PbZnS2 (R3m)
functional: PBE
electron effective mass m*: 0.82 m_e

Sn3GeSi2N8 (Pm), at 4 GPa
functional: r2SCAN
electron effective mass m*: 0.27 m_e

TlLi3H8N4 (I-4)
functional: LDA
electron effective mass m*: 1.24 m_e

CuAlI4, isolated sheet, -0.5% biaxial strain in its plane
functional: PBE
electron effective mass m*: 0.62 m_e

PbFCl-type CaFCl, +1.2% biaxial strain in the (100) plane
functional: revPBE
electron effective mass m*: 0.75 m_e

Mg3ZnCd2S3Se3 (Cm), -3% uniaxial strain along [010]
functional: GLLB-SC
electron effective mass m*: 0.21 m_e

Sr2HfZrO6 (P2_1/c), +1.6% biaxial strain in the (001) plane
functional: r2SCAN
electron effective mass m*: 0.65 m_e

BaSrHf2O6 (Pmm2), +3% biaxial strain in the (100) plane, other dimensions held
functional: PBE
remark: doubtful
electron effective mass m*: 0.91 m_e